DFT results

Compound; System; Method; Remark; Initial-state ΔBE(Zn 1s) vs. the Zn mean in the defect-free film [eV]; Initial-state zinc 1s core-electron binding energy minus that of the same atom without the defect [eV]
InGaZnO4 (amorphous, quench rate = 3 K/ps); "Zn atom (neighbours O at 1.85, 1.87 and 2.00 Å; nearest metal Ga at 3.04 Å; 2.22 Å from the defect) at an O vacancy (charge +2; the missing O was bonded to 1 In, 1 Ga and 2 Zn; nearest metals Zn at 2.2 Å, In at 2.5 Å, Ga at 2.7 Å, Zn at 3.0 Å and In at 3.5 Å)"; DFT-r2SCAN; "not checked against measurements; a learned potential made the glass; includes a lasting rearrangement of the glass; without the cell's charged background, about 0.2 eV higher per unit of positive charge; with the core hole its sign may differ"; 1.14; 1.16